DFT results

Calculations on Ru4Pt2CoNiAl8 (space group I4/mmm) with GGA-PBEsol yield a calculated density of 8.965 g/cc, an average nearest-neighbor distance ⟨d_NN⟩ of 2.555 Å, a unit cell dimension a of 5.985 Å, a c-axis length of 11.67 Å, an average distance from Co to its 8 nearest neighbors of 2.581 Å and an average distance from Ni to its 8 nearest neighbors of 2.615 Å.

With HSE, we obtain for Yb2NbAsO8 (space group I-4m2) a calculated density of 6.724 g/cc, an average nearest-neighbor distance ⟨d_NN⟩ of 1.841 Å, a unit cell dimension a of 7.038 Å, a c-axis length of 6.400 Å, an average distance from Nb to its 4 nearest neighbors of 1.827 Å and an average distance from As to its 4 nearest neighbors of 1.692 Å.

Calculations on VMoMn2Co12 (space group Imm2) with r²SCAN (remark: doubtful: the cells may be in different spin or electronic states, so their differences needn't come from the stated change) yield a calculated density of 8.803 g/cc and an average nearest-neighbor distance ⟨d_NN⟩ of 2.472 Å.

With r²SCAN, we obtain for Cr12GaSn2 (space group I4/m) a calculated density of 8.184 g/cc, an average nearest-neighbor distance ⟨d_NN⟩ of 2.457 Å, a unit cell dimension a of 6.535 Å, a c-axis length of 8.847 Å, an average distance from Sn to its 14 nearest neighbors of 2.750 Å and an average distance from Ga to its 14 nearest neighbors of 2.711 Å.

With r²SCAN, we obtain for Cu4Al4TeSe3S4 (space group P1) a calculated density of 4.317 g/cc, an average nearest-neighbor distance ⟨d_NN⟩ of 2.338 Å, a unit cell dimension a of 5.504 Å, a cell length b of 5.504 Å, a c-axis length of 10.85 Å and an average distance from Se to its 4 nearest neighbors of 2.411 Å.

With HSE, we obtain for BaSrLi2Bi2Te6 (space group Pm) a calculated density of 5.821 g/cc, an average nearest-neighbor distance ⟨d_NN⟩ of 2.992 Å, a unit cell dimension a of 9.382 Å, a cell length b of 4.522 Å, a c-axis length of 9.861 Å and a cell angle beta (conventional cell) of 104.1 deg.

With r²SCAN, we obtain for Zr2Ti3VN8 (space group Cm) a calculated density of 5.691 g/cc, an average nearest-neighbor distance ⟨d_NN⟩ of 2.015 Å, a unit cell dimension a of 9.706 Å, a cell length b of 2.959 Å, a c-axis length of 9.936 Å and a cell angle beta (conventional cell) of 90.23 deg.

With r²SCAN, we obtain for FeCoN2 (space group P-4m2) a calculated density of 6.345 g/cc, an average nearest-neighbor distance ⟨d_NN⟩ of 1.816 Å, an average distance from Co to its 4 nearest neighbors of 1.841 Å and an average distance from Fe to its 4 nearest neighbors of 1.808 Å.

Experiment gives InLuO3 (P63cm) a density of 8.3 g/cm³. Calculations on InLuO3 (space group Cmcm) with HSE yield a calculated density of 9.257 g/cc, an average nearest-neighbor distance ⟨d_NN⟩ of 2.173 Å, a unit cell dimension a of 3.158 Å, a cell length b of 10.37 Å, a c-axis length of 7.402 Å and an average distance from In to its 6 nearest neighbors of 2.183 Å.

Calculations on Sc3RhNi2SiGe2 (space group Amm2) with r²SCAN yield a calculated density of 6.303 g/cc, an average nearest-neighbor distance ⟨d_NN⟩ of 2.545 Å, a unit cell dimension a of 3.831 Å, a cell length b of 11.12 Å, a c-axis length of 6.538 Å and an average distance from Ge to its 9 nearest neighbors of 2.665 Å.

With r2SCAN+D3(BJ), we obtain for Zr4S3OH4Br4 (space group R3m) a calculated density of 4.722 g/cc, an average nearest-neighbor distance ⟨d_NN⟩ of 2.301 Å, a unit cell dimension a of 7.006 Å, a c-axis length of 19.87 Å, an average distance from S to its 6 nearest neighbors of 2.618 Å and an average distance from O to its 6 nearest neighbors of 2.238 Å.

With r²SCAN, we obtain for CoPt2Al4 (space group P2/m) a calculated density of 9.180 g/cc, an average nearest-neighbor distance ⟨d_NN⟩ of 2.466 Å, a unit cell dimension a of 7.149 Å, a cell length b of 4.152 Å, a c-axis length of 7.233 Å and a cell angle beta (conventional cell) of 110.2 deg.

With r²SCAN, we obtain for CuAg3Ge4P4S4 (space group R3m) a calculated density of 4.638 g/cc, an average nearest-neighbor distance ⟨d_NN⟩ of 2.259 Å, a unit cell dimension a of 7.645 Å, a c-axis length of 19.73 Å, an average distance from Cu to its 4 nearest neighbors of 2.321 Å and an average distance from Ag to its 4 nearest neighbors of 2.468 Å.

Calculations on AgCuIn2Te4 (space group I-42m) with r²SCAN yield a calculated density of 5.897 g/cc, an average nearest-neighbor distance ⟨d_NN⟩ of 2.667 Å, a unit cell dimension a of 6.368 Å, a c-axis length of 12.66 Å and an average distance from In to its 4 nearest neighbors of 2.831 Å.

Calculations on BaSrMg4Ti4O14 (space group Cm) with HSE yield a calculated density of 4.455 g/cc, an average nearest-neighbor distance ⟨d_NN⟩ of 1.961 Å, a unit cell dimension a of 5.820 Å, a cell length b of 16.30 Å, a c-axis length of 5.796 Å and a cell angle beta (conventional cell) of 90.15 deg.

Calculations on Pt4Ni5PdCu2 (space group I4mm) with GGA-PBEsol yield a calculated density of 14.41 g/cc, an average nearest-neighbor distance ⟨d_NN⟩ of 2.543 Å, a unit cell dimension a of 3.773 Å, a c-axis length of 21.16 Å, an average distance from Pd to its 12 nearest neighbors of 2.641 Å and an average distance from Ni to its 12 nearest neighbors of 2.606 Å.